formula & case & theory & remark & a-axis length [Å] & cell length b [Å] & cell parameter along the c axis [Å] & V_f.u. [Å^3] & largest deviation of α, β or γ from 90° [degrees] \\
\hline
anatase TiO2 with 1 Nd for Ti and 1 F for O in 8 formula units & lowest arrangement found, stress-free, space group Cm, the ideal anatase cell's axes a ≤ b & LDA & not checked against measurements & 3.739 & 3.755 & 10.176 & 35.71 & 1.4 \\